Relaxed structures from a DFT study of SiH2Cl2 adsorbed on Ru/Si-terminated CsCl-type RuSi(110) precovered with 7.2 Cl per nm²

They can include metastable forms and reference structures, such as a clean host or a free molecule. Learned potentials proposed many of the starting structures, and made any amorphous part.

A slab (Cl9H2Ru32Si33), relaxed in rev-vdW-DF2 with the first 32 atoms held:
76
Lattice="10.1525 0 0 -3.3842 9.5719 0 0 0 25" pbc="T T F"
Ru 0.846 1.196 6
Si 3.384 1.196 6
Ru 5.922 1.196 6
Si 8.46 1.196 6
Si 0 3.59 6
Ru 2.538 3.59 6
Si 5.076 3.59 6
Ru 7.614 3.59 6
Ru -0.846 5.982 6
Si 1.692 5.982 6
Ru 4.23 5.982 6
Si 6.768 5.982 6
Si -1.692 8.375 6
Ru 0.846 8.375 6
Si 3.384 8.375 6
Ru 5.922 8.375 6
Si 0 0 8.072
Ru 2.538 0 8.072
Si 5.076 0 8.072
Ru 7.614 0 8.072
Ru -0.846 2.393 8.072
Si 1.692 2.393 8.072
Ru 4.23 2.393 8.072
Si 6.768 2.393 8.072
Si -1.692 4.786 8.072
Ru 0.846 4.786 8.072
Si 3.384 4.786 8.072
Ru 5.922 4.786 8.072
Ru -2.538 7.179 8.072
Si 0 7.179 8.072
Ru 2.538 7.179 8.072
Si 5.076 7.179 8.072
Ru 7.616 3.554 10.038
Ru -0.822 5.997 10.037
Ru 0.853 1.22 10.067
Ru 5.93 1.171 10.106
Ru 2.527 3.625 10.092
Si 1.673 5.962 10.136
Ru 4.214 6.026 10.12
Ru 0.902 8.35 10.123
Ru 5.912 8.399 10.101
Si 3.393 1.237 10.189
Si 8.445 1.187 10.231
Si -0.07 3.54 10.195
Si 5.117 3.57 10.183
Si 6.825 5.962 10.181
Si -1.707 8.4 10.16
Si 3.391 8.381 10.179
Ru 2.526 0.089 12.069
Si 3.405 4.729 12.096
Ru 6.036 4.801 12.078
Ru -2.458 7.182 12.108
Si -0.062 7.16 12.091
Ru 9.272 2.352 12.206
Ru 4.224 2.473 12.152
Ru 0.686 4.761 12.205
Ru 4.175 9.484 12.243
Ru 2.472 7.045 12.283
Si 5.004 7.129 12.339
Si 6.748 9.488 12.339
Si 1.657 9.479 12.356
Si 1.652 2.396 12.503
Si 6.788 2.429 12.462
Si 8.393 4.679 12.902
H 0.578 4.61 13.874
H 2.719 7.219 13.964
Cl 5.386 6.048 14.24
Cl 5.582 2.563 14.348
Si 1.705 5.834 14.253
Cl -2.793 8.46 14.279
Cl 0.435 9.533 14.263
Cl 0.454 2.128 14.443
Cl 4.178 9.463 14.609
Cl 8.267 4.615 15.002
Cl 2.865 4.55 15.393
Cl 0.555 6.722 15.706

A slab (Cl9H2Ru32Si33), relaxed in rev-vdW-DF2 with the first 32 atoms held:
76
Lattice="10.1525 0 0 -3.3842 9.5719 0 0 0 25" pbc="T T F"
Ru 0.846 1.196 6
Si 3.384 1.196 6
Ru 5.922 1.196 6
Si 8.46 1.196 6
Si 0 3.59 6
Ru 2.538 3.59 6
Si 5.076 3.59 6
Ru 7.614 3.59 6
Ru -0.846 5.982 6
Si 1.692 5.982 6
Ru 4.23 5.982 6
Si 6.768 5.982 6
Si -1.692 8.375 6
Ru 0.846 8.375 6
Si 3.384 8.375 6
Ru 5.922 8.375 6
Si 0 0 8.072
Ru 2.538 0 8.072
Si 5.076 0 8.072
Ru 7.614 0 8.072
Ru -0.846 2.393 8.072
Si 1.692 2.393 8.072
Ru 4.23 2.393 8.072
Si 6.768 2.393 8.072
Si -1.692 4.786 8.072
Ru 0.846 4.786 8.072
Si 3.384 4.786 8.072
Ru 5.922 4.786 8.072
Ru -2.538 7.179 8.072
Si 0 7.179 8.072
Ru 2.538 7.179 8.072
Si 5.076 7.179 8.072
Ru 2.515 3.575 10.037
Ru 4.229 6.018 10.039
Ru 0.791 1.222 10.124
Ru 5.933 1.173 10.101
Ru 7.631 3.547 10.12
Si 0.019 3.61 10.136
Ru -0.834 5.948 10.093
Ru 0.84 8.353 10.067
Ru 5.915 8.402 10.106
Si 3.4 1.173 10.16
Si 8.454 1.192 10.179
Si 5.02 3.611 10.181
Si 1.762 6.032 10.196
Si 6.729 6.003 10.182
Si -1.699 8.336 10.189
Si 3.4 8.385 10.231
Si 1.755 2.412 12.091
Ru 4.151 2.391 12.108
Si -1.713 4.844 12.095
Ru 5.81 4.772 12.079
Ru -0.832 9.484 12.069
Ru 7.671 0.088 12.243
Ru 1.009 4.811 12.206
Ru 7.623 7.1 12.152
Ru 2.574 7.222 12.206
Si 5.098 0.085 12.34
Si 6.841 2.444 12.339
Ru -0.779 2.529 12.283
Si 0.036 0.094 12.355
Si 5.057 7.144 12.462
Si 0.041 7.176 12.503
Si 3.453 4.893 12.903
H 1.116 4.964 13.875
H 9.127 2.357 13.964
Cl 6.46 3.525 14.24
Cl 1.258 0.042 14.263
Cl 4.486 1.115 14.28
Si -0.013 3.741 14.253
Cl 6.264 7.011 14.348
Cl 1.242 7.445 14.443
Cl 7.668 0.111 14.61
Cl 3.579 4.955 15.003
Cl -1.174 5.028 15.39
Cl 1.134 2.853 15.708

A slab (Cl9H2Ru32Si33), relaxed in rev-vdW-DF2 with the first 32 atoms held:
76
Lattice="10.1525 0 0 -3.3842 9.5719 0 0 0 25" pbc="T T F"
Ru 0.846 1.196 6
Si 3.384 1.196 6
Ru 5.922 1.196 6
Si 8.46 1.196 6
Si 0 3.59 6
Ru 2.538 3.59 6
Si 5.076 3.59 6
Ru 7.614 3.59 6
Ru -0.846 5.982 6
Si 1.692 5.982 6
Ru 4.23 5.982 6
Si 6.768 5.982 6
Si -1.692 8.375 6
Ru 0.846 8.375 6
Si 3.384 8.375 6
Ru 5.922 8.375 6
Si 0 0 8.072
Ru 2.538 0 8.072
Si 5.076 0 8.072
Ru 7.614 0 8.072
Ru -0.846 2.393 8.072
Si 1.692 2.393 8.072
Ru 4.23 2.393 8.072
Si 6.768 2.393 8.072
Si -1.692 4.786 8.072
Ru 0.846 4.786 8.072
Si 3.384 4.786 8.072
Ru 5.922 4.786 8.072
Ru -2.538 7.179 8.072
Si 0 7.179 8.072
Ru 2.538 7.179 8.072
Si 5.076 7.179 8.072
Ru 7.617 3.557 10.047
Ru -0.843 6.005 10.041
Ru 0.868 1.207 10.11
Ru 5.936 1.173 10.121
Ru 2.492 3.619 10.088
Si 5.088 3.575 10.143
Si 1.69 5.978 10.131
Ru 4.217 5.982 10.064
Ru 0.925 8.346 10.147
Ru 5.918 8.409 10.063
Si 3.387 1.198 10.204
Si 8.465 1.2 10.204
Si -0.045 3.586 10.183
Si 6.767 5.971 10.23
Si -1.72 8.377 10.165
Si 3.439 8.358 10.22
Ru 4.165 2.476 12.098
Ru 5.924 4.729 12.117
Si 3.433 4.778 12.095
Ru -2.525 7.173 12.139
Si -0.08 7.155 12.085
Ru -0.826 9.549 12.113
Ru -0.831 2.445 12.171
Ru 0.733 4.866 12.194
Si 6.684 9.509 12.225
Ru 4.224 9.559 12.24
Si 6.874 2.383 12.279
Ru 2.639 7.071 12.334
Si 1.72 9.52 12.327
Si 1.701 2.42 12.394
Si 8.429 4.792 12.876
Si 5.062 6.99 12.918
H 0.659 4.678 13.875
H 2.657 7.463 13.954
Cl 5.692 3.023 14.146
Si 1.765 5.899 14.244
Cl -2.504 8.698 14.189
Cl 4.12 0.168 14.302
Cl 0.499 2.227 14.366
Cl 7.579 0.244 14.595
Cl 8.282 4.759 14.973
Cl 5.308 6.746 14.983
Cl 2.938 4.605 15.36
Cl 0.621 6.815 15.686

A slab (Cl9H2Ru32Si33), relaxed in rev-vdW-DF2 with the first 32 atoms held:
76
Lattice="10.1525 0 0 -3.3842 9.5719 0 0 0 25" pbc="T T F"
Ru 0.846 1.196 6
Si 3.384 1.196 6
Ru 5.922 1.196 6
Si 8.46 1.196 6
Si 0 3.59 6
Ru 2.538 3.59 6
Si 5.076 3.59 6
Ru 7.614 3.59 6
Ru -0.846 5.982 6
Si 1.692 5.982 6
Ru 4.23 5.982 6
Si 6.768 5.982 6
Si -1.692 8.375 6
Ru 0.846 8.375 6
Si 3.384 8.375 6
Ru 5.922 8.375 6
Si 0 0 8.072
Ru 2.538 0 8.072
Si 5.076 0 8.072
Ru 7.614 0 8.072
Ru -0.846 2.393 8.072
Si 1.692 2.393 8.072
Ru 4.23 2.393 8.072
Si 6.768 2.393 8.072
Si -1.692 4.786 8.072
Ru 0.846 4.786 8.072
Si 3.384 4.786 8.072
Ru 5.922 4.786 8.072
Ru -2.538 7.179 8.072
Si 0 7.179 8.072
Ru 2.538 7.179 8.072
Si 5.076 7.179 8.072
Ru 2.552 3.595 10.046
Ru -0.847 5.992 10.044
Ru 0.835 8.378 10.042
Ru 0.819 1.194 10.077
Ru 5.942 1.205 10.081
Si 8.465 1.193 10.144
Ru 7.665 3.548 10.096
Si 1.676 5.973 10.132
Si -1.66 8.377 10.14
Si 3.389 1.214 10.238
Si 0.018 3.6 10.205
Si 5.093 3.584 10.174
Ru 4.291 5.95 10.192
Si 3.293 8.416 10.163
Ru 5.884 8.375 10.178
Si 6.816 5.938 10.275
Si 0.115 0.026 12.114
Ru 2.54 0.013 12.142
Si 6.761 2.399 12.098
Ru 0.791 4.797 12.117
Ru -2.458 7.216 12.149
Ru 2.419 7.197 12.106
Si 4.833 7.377 12.121
Ru 4.19 2.502 12.171
Ru 6.056 4.655 12.242
Si 3.264 4.751 12.201
Si -0.003 7.164 12.168
Ru 7.486 0.093 12.332
Ru -0.77 2.325 12.336
Si 5.065 0.022 12.894
Si 1.731 2.359 12.895
Si -1.644 4.674 12.858
Cl 5.799 6.588 13.926
H 4.147 9.204 13.94
H -0.647 2.518 13.988
Cl -0.977 7.918 14.146
Cl 2.666 5.779 14.215
Si 8.594 1.021 14.278
Cl 5.279 3.263 14.277
Cl 1.903 2.542 14.992
Cl -1.544 4.904 14.966
Cl 1.544 9.535 14.999
Cl 6.627 9.433 15.263
Cl 7.639 1.803 15.915

A slab (Cl9H2Ru32Si33), relaxed in rev-vdW-DF2 with the first 32 atoms held:
76
Lattice="10.1525 0 0 -3.3842 9.5719 0 0 0 25" pbc="T T F"
Ru 0.846 1.196 6
Si 3.384 1.196 6
Ru 5.922 1.196 6
Si 8.46 1.196 6
Si 0 3.59 6
Ru 2.538 3.59 6
Si 5.076 3.59 6
Ru 7.614 3.59 6
Ru -0.846 5.982 6
Si 1.692 5.982 6
Ru 4.23 5.982 6
Si 6.768 5.982 6
Si -1.692 8.375 6
Ru 0.846 8.375 6
Si 3.384 8.375 6
Ru 5.922 8.375 6
Si 0 0 8.072
Ru 2.538 0 8.072
Si 5.076 0 8.072
Ru 7.614 0 8.072
Ru -0.846 2.393 8.072
Si 1.692 2.393 8.072
Ru 4.23 2.393 8.072
Si 6.768 2.393 8.072
Si -1.692 4.786 8.072
Ru 0.846 4.786 8.072
Si 3.384 4.786 8.072
Ru 5.922 4.786 8.072
Ru -2.538 7.179 8.072
Si 0 7.179 8.072
Ru 2.538 7.179 8.072
Si 5.076 7.179 8.072
Ru 0.802 1.178 10.055
Ru 5.949 1.196 10.081
Ru 2.544 3.613 10.062
Ru 7.66 3.586 10.113
Si 1.682 5.959 10.133
Ru 4.206 5.998 10.089
Ru 0.857 8.379 10.115
Si 3.378 8.382 10.149
Ru 5.917 8.363 10.128
Si 3.359 1.248 10.185
Si 8.454 1.18 10.218
Si 0.045 3.503 10.203
Si 5.117 3.596 10.152
Ru -0.837 5.973 10.177
Si 6.787 6.008 10.183
Si -1.714 8.422 10.208
Ru 2.525 0.148 12.105
Ru 4.281 2.465 12.104
Si 3.439 4.726 12.131
Ru 5.937 4.884 12.088
Si -0.046 7.245 12.118
Ru 9.274 2.347 12.248
Si -1.555 4.675 12.201
Ru 2.46 7.096 12.194
Si 4.998 7.149 12.16
Ru 4.154 9.488 12.198
Si 6.772 2.319 12.349
Ru 0.938 4.641 12.316
Ru -2.502 7.26 12.258
Si 1.689 9.526 12.31
Si 0.046 0.082 12.373
Si 1.796 2.401 12.982
H 0.587 4.498 13.932
H 2.483 7.379 13.888
Cl 7.637 5.382 14.088
Si 1.765 5.877 14.238
Cl 0.564 9.429 14.232
Cl 5.671 2.613 14.271
Cl -2.962 8.603 14.342
Cl 9.027 2.52 14.598
Cl 4.032 9.226 14.565
Cl 2 2.251 15.058
Cl 3.385 5.208 15.347
Cl 0.43 6.511 15.68

A slab (Cl9H2Ru32Si33), relaxed in rev-vdW-DF2 with the first 32 atoms held:
76
Lattice="10.1525 0 0 -3.3842 9.5719 0 0 0 25" pbc="T T F"
Ru 0.846 1.196 6
Si 3.384 1.196 6
Ru 5.922 1.196 6
Si 8.46 1.196 6
Si 0 3.59 6
Ru 2.538 3.59 6
Si 5.076 3.59 6
Ru 7.614 3.59 6
Ru -0.846 5.982 6
Si 1.692 5.982 6
Ru 4.23 5.982 6
Si 6.768 5.982 6
Si -1.692 8.375 6
Ru 0.846 8.375 6
Si 3.384 8.375 6
Ru 5.922 8.375 6
Si 0 0 8.072
Ru 2.538 0 8.072
Si 5.076 0 8.072
Ru 7.614 0 8.072
Ru -0.846 2.393 8.072
Si 1.692 2.393 8.072
Ru 4.23 2.393 8.072
Si 6.768 2.393 8.072
Si -1.692 4.786 8.072
Ru 0.846 4.786 8.072
Si 3.384 4.786 8.072
Ru 5.922 4.786 8.072
Ru -2.538 7.179 8.072
Si 0 7.179 8.072
Ru 2.538 7.179 8.072
Si 5.076 7.179 8.072
Ru 0.859 1.208 10.046
Ru 5.928 1.192 10.047
Ru 7.606 3.594 10.028
Ru 2.513 3.613 10.093
Si 5.103 3.59 10.143
Ru -0.83 6.018 10.071
Ru 4.238 5.988 10.111
Ru 0.861 8.373 10.105
Ru 5.934 8.375 10.087
Si 3.392 1.181 10.162
Si 8.456 1.197 10.167
Si -0.042 3.606 10.186
Si 1.665 5.983 10.214
Si 6.811 5.965 10.243
Si -1.709 8.381 10.184
Si 3.379 8.37 10.187
Ru 2.49 0.056 12.108
Ru 4.286 2.405 12.058
Ru 9.302 2.38 12.089
Ru 5.946 4.708 12.137
Ru 4.254 9.562 12.108
Ru 0.738 4.727 12.185
Si 3.315 4.793 12.16
Si -0.01 7.077 12.214
Ru -2.494 7.196 12.188
Ru 2.522 7.212 12.166
Si 1.702 2.33 12.256
Si 6.801 2.37 12.333
Si 5.066 7.137 12.31
Si 1.611 9.538 12.353
Si 6.735 9.546 12.389
Si 8.382 4.848 12.87
Cl 4.416 4.034 14.143
Cl 1.168 3.299 14.278
Cl 3.863 7.228 14.323
Cl 3.834 0.001 14.354
Cl 7.236 1.375 14.361
Cl 7.135 8.427 14.398
Cl 8.268 4.73 14.976
Cl 0.951 6.698 16.303
H 0.291 4.067 17.312
Cl 3.151 4.45 17.506
Si 1.227 5.165 17.645
H 1.031 5.705 19.011

A slab (Cl9H2Ru32Si33), relaxed in rev-vdW-DF2 with the first 32 atoms held:
76
Lattice="10.1525 0 0 -3.3842 9.5719 0 0 0 25" pbc="T T F"
Ru 0.846 1.196 6
Si 3.384 1.196 6
Ru 5.922 1.196 6
Si 8.46 1.196 6
Si 0 3.59 6
Ru 2.538 3.59 6
Si 5.076 3.59 6
Ru 7.614 3.59 6
Ru -0.846 5.982 6
Si 1.692 5.982 6
Ru 4.23 5.982 6
Si 6.768 5.982 6
Si -1.692 8.375 6
Ru 0.846 8.375 6
Si 3.384 8.375 6
Ru 5.922 8.375 6
Si 0 0 8.072
Ru 2.538 0 8.072
Si 5.076 0 8.072
Ru 7.614 0 8.072
Ru -0.846 2.393 8.072
Si 1.692 2.393 8.072
Ru 4.23 2.393 8.072
Si 6.768 2.393 8.072
Si -1.692 4.786 8.072
Ru 0.846 4.786 8.072
Si 3.384 4.786 8.072
Ru 5.922 4.786 8.072
Ru -2.538 7.179 8.072
Si 0 7.179 8.072
Ru 2.538 7.179 8.072
Si 5.076 7.179 8.072
Ru 2.549 3.588 10.037
Ru 0.832 1.214 10.104
Ru 5.927 1.193 10.071
Si 5.087 3.602 10.136
Ru 7.65 3.565 10.087
Si 1.681 5.955 10.143
Ru 4.241 5.996 10.071
Ru 0.811 8.376 10.07
Ru 5.957 8.375 10.135
Si 3.384 1.21 10.183
Si 8.464 1.177 10.205
Si 0.017 3.577 10.186
Ru -0.895 6.001 10.159
Si 6.789 6.002 10.2
Si -1.696 8.41 10.245
Si 3.348 8.381 10.166
Ru 4.253 2.467 12.076
Ru 0.891 4.726 12.102
Ru 5.901 4.803 12.083
Ru 2.451 7.151 12.079
Si 5.061 7.159 12.122
Ru 4.186 9.505 12.133
Ru 2.621 0.072 12.182
Si 6.801 2.389 12.207
Ru 9.29 2.362 12.222
Si 0.033 7.268 12.155
Si 8.477 4.71 12.282
Si 3.383 4.797 12.322
Ru -2.507 7.203 12.257
Si 10.119 0.011 12.368
Si 1.7 2.421 12.404
Si 1.699 9.542 12.457
Cl 5.854 3.25 14.186
Cl -1.664 5.716 14.29
Cl 3.161 5.987 14.289
Cl 2.332 1.387 14.366
Cl 6.809 8.545 14.359
Cl 2.808 9.553 14.415
Cl 9.145 2.281 14.586
H 0.944 4.328 15.076
Si 1 4.47 16.552
Cl 0.793 6.47 17.004
Cl 2.839 3.793 17.184
H -0.051 3.72 17.272

A slab (Cl7Ru32Si32), relaxed in rev-vdW-DF2 with the first 32 atoms held:
71
Lattice="10.1525 0 0 -3.3842 9.5719 0 0 0 25" pbc="T T F"
Ru 0.846 1.196 6
Si 3.384 1.196 6
Ru 5.922 1.196 6
Si 8.46 1.196 6
Si 0 3.59 6
Ru 2.538 3.59 6
Si 5.076 3.59 6
Ru 7.614 3.59 6
Ru -0.846 5.982 6
Si 1.692 5.982 6
Ru 4.23 5.982 6
Si 6.768 5.982 6
Si -1.692 8.375 6
Ru 0.846 8.375 6
Si 3.384 8.375 6
Ru 5.922 8.375 6
Si 0 0 8.072
Ru 2.538 0 8.072
Si 5.076 0 8.072
Ru 7.614 0 8.072
Ru -0.846 2.393 8.072
Si 1.692 2.393 8.072
Ru 4.23 2.393 8.072
Si 6.768 2.393 8.072
Si -1.692 4.786 8.072
Ru 0.846 4.786 8.072
Si 3.384 4.786 8.072
Ru 5.922 4.786 8.072
Ru -2.538 7.179 8.072
Si 0 7.179 8.072
Ru 2.538 7.179 8.072
Si 5.076 7.179 8.072
Ru 2.523 3.55 10.042
Ru 4.231 5.997 10.029
Ru 5.928 1.146 10.088
Ru 0.84 1.177 10.095
Ru 7.582 3.575 10.097
Ru -0.871 5.971 10.089
Ru 0.83 8.334 10.083
Ru 5.896 8.39 10.088
Si 3.401 1.17 10.164
Si 8.473 1.216 10.179
Si 0.018 3.611 10.167
Si 5.028 3.597 10.197
Si 1.758 5.984 10.178
Si 6.721 5.988 10.176
Si -1.725 8.366 10.18
Si 3.393 8.364 10.241
Ru 4.18 2.344 12.125
Ru -0.805 2.465 12.103
Ru 5.817 4.786 12.096
Ru 0.987 4.857 12.14
Ru 7.585 7.096 12.137
Ru -0.829 9.522 12.091
Ru 7.672 0.082 12.211
Si 1.729 2.523 12.169
Si -1.626 4.813 12.153
Si -0.095 7.239 12.24
Ru 2.577 7.151 12.182
Si 0.041 0.049 12.29
Si 6.806 2.457 12.309
Si 5.12 0.003 12.373
Si 5.029 7.15 12.471
Si 3.445 4.714 12.866
Cl 0.835 6.474 14.186
Cl 1.167 0.433 14.267
Cl 4.582 1.092 14.32
Cl 6.823 3.601 14.272
Cl 6.342 7.08 14.352
Cl 7.813 0.266 14.558
Cl 3.464 4.66 14.976
